When the (100) K₂HOBr surface (P2₁/m, #11) (19.0-Å-thick slab) is calculated with WC, the electron affinity χ is 1.08 eV.
We ran PET-MAD-S 1.6 (machine-learned potential) on sulfur on the selenium site in NiCo₂Se₄ (I4₁/amd, #141) (sublattice concentration 1/16) and found that its substitutional energy is -0.32 eV.